cubic Zr₄PN₃ (Pm3̄m, cubic)
functional: PET-OMAD-S (machine-learned potential)
isotropic aggregate V_S: 3.936 km s⁻¹
Debye temperature from elastic constants: 548.7 K

orthorhombic Be₄Ra₂AsP₃ (Amm2, orthorhombic)
functional: DFT-PBEsol
isotropic aggregate V_S: 2.942 km s⁻¹
Debye temperature from elastic constants: 365.0 K

monoclinic Au₂CaBaAsP (C2/m, monoclinic)
functional: PET-OMAD-S (machine-learned potential)
isotropic aggregate V_S: 2.142 km s⁻¹
Debye temperature from elastic constants: 248.4 K

Zr2HfTi3O2 (Imm2)
functional: MACE-MPA-0 (machine-learned potential)
isotropic aggregate V_S: 2.862 km s⁻¹
Debye temperature from elastic constants: 381.6 K

monoclinic Bi₂La₂O₄SeS (Pm, monoclinic)
functional: DFT-PBEsol
isotropic aggregate V_S: 1.753 km s⁻¹
Debye temperature from elastic constants: 216.2 K

orthorhombic NbTaAs₂O₁₀ (Amm2, orthorhombic)
functional: HISS
isotropic aggregate V_S: 2.989 km s⁻¹
Debye temperature from elastic constants: 409.4 K

monoclinic Au₂Rb₃CsHCl (Pm, monoclinic)
functional: PET-OMat-S (machine-learned potential)
isotropic aggregate V_S: 1.136 km s⁻¹
Debye temperature from elastic constants: 109.6 K

monoclinic Pt₆Fe₃Sc₂Zr (C2/m, monoclinic)
functional: PET-OMat-S (machine-learned potential)
isotropic aggregate V_S: 2.317 km s⁻¹
Debye temperature from elastic constants: 308.0 K

monoclinic ordered La₃As₀.₅P₁.₅ (Cm, monoclinic)
functional: MACE-MPA-0 (machine-learned potential)
isotropic aggregate V_S: 1.728 km s⁻¹
Debye temperature from elastic constants: 180.5 K

monoclinic CdSrBaB₂O₆ (Cm, monoclinic)
functional: HISS
isotropic aggregate V_S: 2.787 km s⁻¹
Debye temperature from elastic constants: 395.6 K

YLu3Ni4Sb4 (P-43m)
functional: DFT-PBEsol
isotropic aggregate V_S: 2.678 km s⁻¹
Debye temperature from elastic constants: 326.4 K

monoclinic Ir₇NiTa₄ (C2/m, monoclinic)
functional: MACE-MPA-0 (machine-learned potential)
isotropic aggregate V_S: 2.707 km s⁻¹
Debye temperature from elastic constants: 364.0 K

triclinic GaHg₂CuTeSe₂S (P1, triclinic)
functional: DFT-PBEsol
isotropic aggregate V_S: 1.685 km s⁻¹
Debye temperature from elastic constants: 192.0 K

Pt2AlGe (Pmc21)
functional: DFT-PBEsol
isotropic aggregate V_S: 2.165 km s⁻¹
Debye temperature from elastic constants: 288.5 K

monoclinic NiPdAg₃ (P2/m, monoclinic)
functional: EAM (force field)
isotropic aggregate V_S: 1.937 km s⁻¹
Debye temperature from elastic constants: 260.3 K

Be2Al2Si2P5N (P1)
functional: PET-OMat-S+D3(BJ) (machine-learned potential)
isotropic aggregate V_S: 4.875 km s⁻¹
Debye temperature from elastic constants: 644.5 K